Simulation summary

Formula  Space group  Case  Method  Remark  Ionization energy [eV]
rhombohedral Y2CBr2  R-3m, rhombohedral  freestanding sheet, 1 layer thick  rVV10  -  5.76
monoclinic BaAgBiTe3  P21/m, monoclinic  (010) facet, 4.5 Å slab  HLE16  -  5.93
monoclinic Mg2TaN3  C2/c, monoclinic  (110) facet, 5.0 Å slab  r2SCAN+SOC  -  4.60
Li2Ba2SbBi  P-6m2  (11-20) surface, 12.3 Å film  r2SCAN+D4  -  3.39
tetragonal Rb2TeCl6 (rubidium hexachlorotellurate)  I4/m, tetragonal  (101) facet, 5.9 Å slab  DFT-PBEsol  -  6.18
rhombohedral CsAcS2  R-3m, rhombohedral  (11-20) facet, 6.6 Å slab  DFT-PBEsol  -  3.76
orthorhombic ordered Cd0.4Hg0.6Te  Imm2, orthorhombic  (100) facet, 6.9 Å slab  DFT-PBEsol  -  5.01
KAuBr3  -  (100)-oriented film, film thickness ~11 Å, plane indexed on the ordered lattice, I replacing the outermost Br atoms  DFT (r2SCAN)  -  5.56
rhombohedral MgCu2Se2  R-3m, rhombohedral  (10-11) facet, 10.0 Å slab  HSEsol  -  5.53
monoclinic ordered W0.6Mo0.4S1.4Se0.6  Cm, monoclinic  freestanding sheet, 2L  HSE06+D3(BJ)  doubtful  5.08
trigonal SrAlSiH  P3m1, trigonal  (11-20) facet, 4.2 Å slab  HLE17  -  4.45
TiCl2  -  sheet  HISS  -  4.62
Zn5S2SeTe2  R3m  (11-20) surface, 6.0 Å film  DFT-PBEsol  -  5.63
orthorhombic LiO (lithium peroxide)  Pnma, orthorhombic  (001) facet, 9.2 Å slab  hybrid DFT (HSE06)  -  4.95
monoclinic PbCdSn2Te4  C2/m, monoclinic  (010) facet, 4.4 Å slab  DFT-PBEsol  -  4.70
Rb2NaRhBr6  -  (10-10)-oriented film, film thickness ~13 Å, plane indexed on the ordered lattice, Cs replacing the outermost Rb atoms  DFT (LDA)  -  5.23